Calculated properties

Q: What does HSE06 with spin-orbit coupling where it matters, over all directions give for Nd2ZnPtO6 (space group P21/c) (remark: without spin-orbit coupling)?
A: The conduction-band effective mass is 1.20 m₀.

Task: estimate the r2SCAN meta-GGA result for Al13Fe2 (space group P-1).
Answer: incompressibility 100 GPa

Task: estimate the r2SCAN+rVV10 result for B2BaO7Sb2 (space group P63/m).
Answer: cell volume per atom 13.7 Å3/atom

Task: estimate the RPBE result for the (110) surface of CaAg5In (space group I-4m2) (remark: relaxed again to a volume 8% larger than its try's).
Answer: H adsorption energy (RPBE) -0.02 eV, E_ads of OH (RPBE) -0.53 eV and RPBE adsorption energy of H relative to that of OH 0.51 eV

Q: What does r2SCAN meta-GGA give for a (01-12)-oriented alpha-Bi2Mg3 surface?
A: The surface energy σ is 0.38 J/m^2.

Task: estimate the r2SCAN meta-GGA result for As2CuO6 (space group C2/m).
Answer: maximum local magnetic moment 0.73 Bohr magnetons, μ_0M 0.00 T and ferromagnetic stabilization energy relative to the lowest competing magnetic order -13 meV per magnetic atom

Task: estimate the r2SCAN+U result for a (01-15)-oriented As2BaNi2O8 surface (space group R-3).
Answer: surface energy σ 0.81 J/m^2

Task: estimate the r2SCAN meta-GGA result for a (110)-oriented O8SiZr3 surface (space group I-42m).
Answer: surface energy σ 1.48 J/m^2